Computed values

Crystal  System  Method  Remark  Result
amorphous ternary oxide containing indium and zinc in a mole ratio of 2 to 1  O atom (bonded to 2 In and 1 Zn at 1.98 to 2.15 Å), undefected host, quenched structure no. 4  LAK on r2SCAN geometries  such values missed their lab check; a learned potential made the glass  ¹⁷O quadrupolar coupling constant C_Q 3.63 MHz
amorphous ternary oxide containing indium and zinc in a mole ratio of 1 to 2  O atom (bonded to 1 In and 3 Zn; 3.04 Å from the defect) at interstitial H (charge +1; as a hydroxyl; nearest metals Zn at 2.3 Å, Zn at 2.5 Å, Zn at 2.5 Å, In at 2.6 Å and Zn at 2.7 Å)  LAK on r2SCAN geometries  such values missed their lab check; a learned potential made the glass  ¹⁷O quadrupolar coupling constant C_Q -2.48 MHz
amorphous ternary oxide containing gallium and zinc in a mole ratio of 1 to 1  O atom (bonded to 2 Ga and 1 Zn at 1.83 to 2.00 Å), undefected host, quenched structure no. 5  r2SCAN with semicore states  such values missed their lab check; a learned potential made the glass  ¹⁷O quadrupolar coupling constant C_Q 5.47 MHz
amorphous In-Ga-Zn-O (In:Ga:Zn = 3:2:1)  O atom (bonded to 2 In, 1 Ga and 1 Zn; 3.57 Å from the defect) at an O vacancy holding one H (charge +1; as H on metal; the missing O was bonded to 1 In, 2 Ga and 1 Zn; nearest metals Ga at 1.9 Å, In at 2.4 Å, Zn at 2.5 Å, Ga at 2.6 Å and Ga at 3.5 Å)  r2SCAN  such values missed their lab check; a learned potential made the glass; the sign means little, as η is near 1  ¹⁷O quadrupolar coupling constant C_Q -2.27 MHz; quadrupolar asymmetry parameter ηQ 0.99
amorphous In-Ga-Zn-O (In:Ga:Zn = 2:3:1)  O atom (bonded to 2 Ga and 1 Zn; 2.38 Å from the defect) at an O vacancy (charge 0; the missing O was bonded to 2 In and 1 Ga; nearest metals Ga at 1.5 Å, In at 2.4 Å, In at 2.5 Å, Zn at 2.9 Å and Ga at 2.9 Å)  LAK on r2SCAN geometries  such values missed their lab check; a learned potential made the glass  ¹⁷O quadrupolar coupling constant C_Q 4.88 MHz
amorphous In-Ga-Zn-O (In:Ga:Zn = 1:4:1)  O atom (bonded to 3 Ga; 3.74 Å from the defect) at interstitial H (charge -1; as a hydroxyl; nearest metals Ga at 2.5 Å, In at 2.7 Å, In at 2.8 Å, In at 3.2 Å and Ga at 3.2 Å)  HSE06 on r2SCAN geometries  such values missed their lab check; a learned potential made the glass; metals trap two of the electrons, and in HSE06 such forms are almost never as stable as charge +1  ¹⁷O quadrupolar coupling constant C_Q 5.19 MHz
amorphous In-Ga-Zn-O (In:Ga:Zn = 1:2:1)  O atom (bonded to 1 In, 2 Ga and 1 Zn; 3.58 Å from the defect) at interstitial H (charge -1; as a hydroxyl; nearest metals In at 2.5 Å, Zn at 2.6 Å, In at 2.7 Å, In at 2.7 Å and Zn at 2.8 Å)  r2SCAN  such values missed their lab check; a learned potential made the glass; it may ionize in a larger cell; metals trap two of the electrons, and in HSE06 such forms are almost never as stable as charge +1; includes a lasting rearrangement of the glass  ¹⁷O quadrupolar coupling constant C_Q 2.83 MHz; quadrupolar asymmetry parameter ηQ 0.47
amorphous In-Ga-Zn-O (In:Ga:Zn = 10:1:1)  O atom (bonded to 3 In; 3.86 Å from the defect) at interstitial H (charge -1; as a hydroxyl; nearest metals Ga at 2.5 Å, In at 2.7 Å, In at 2.9 Å, In at 2.9 Å and In at 2.9 Å)  LAK on r2SCAN geometries  such values missed their lab check; a learned potential made the glass; metals trap two of the electrons, and in HSE06 such forms are almost never as stable as charge +1; the sign means little, as η is near 1  ¹⁷O quadrupolar coupling constant C_Q 2.62 MHz
amorphous In-Ga-Zn-O (In:Ga:Zn = 1:1:4)  O atom (bonded to 1 Ga and 2 Zn; 3.12 Å from the defect) at an O vacancy (charge 0; the missing O was bonded to 4 Zn; nearest metals Zn at 1.6 Å, Zn at 1.7 Å, Zn at 1.8 Å, Zn at 1.8 Å and Ga at 3.5 Å)  LAK on r2SCAN geometries  such values missed their lab check; a learned potential made the glass  ¹⁷O quadrupolar coupling constant C_Q 2.88 MHz
a-In2O3  O atom (bonded to 4 In; 3.15 Å from the defect) at interstitial H (charge -1; as a hydroxyl; nearest metals In at 2.4 Å, In at 2.6 Å, In at 2.6 Å, In at 2.9 Å and In at 2.9 Å)  LAK on r2SCAN geometries  such values missed their lab check; a learned potential made the glass; it may ionize in a larger cell; metals trap two of the electrons, and in HSE06 such forms are almost never as stable as charge +1; includes a lasting rearrangement of the glass  ¹⁷O quadrupolar coupling constant C_Q -2.33 MHz
amorphous ternary oxide containing indium and gallium in a mole ratio of 2 to 1  O atom (bonded to 3 In and 1 Ga; 3.41 Å from the defect) at an O vacancy (charge 0; the missing O was bonded to 3 In; nearest metals In at 1.7 Å, In at 2.0 Å, In at 2.2 Å, In at 3.2 Å and In at 3.3 Å)  r2SCAN  such values missed their lab check; a learned potential made the glass  ¹⁷O quadrupolar coupling constant C_Q 2.17 MHz; quadrupolar asymmetry parameter ηQ 0.38
amorphous In-Ga-Zn-O (In:Ga:Zn = 4:1:1)  O atom (bonded to 2 In and 2 Ga; 3.47 Å from the defect) at interstitial H (charge -1; as a hydroxyl; nearest metals In at 2.6 Å, In at 2.7 Å, In at 2.7 Å, In at 3.0 Å and In at 3.1 Å)  r2SCAN  such values missed their lab check; a learned potential made the glass; it may ionize in a larger cell; metals trap two of the electrons, and in HSE06 such forms are almost never as stable as charge +1  ¹⁷O quadrupolar coupling constant C_Q 3.85 MHz; quadrupolar asymmetry parameter ηQ 0.72